{"compound": "Nb4Ge2C", "space_group": "Pbam", "method": "DFT-r2SCAN", "real part of the relative permittivity at 633 nm": 7.9, "imaginary part of the relative permittivity at 633 nm": 22}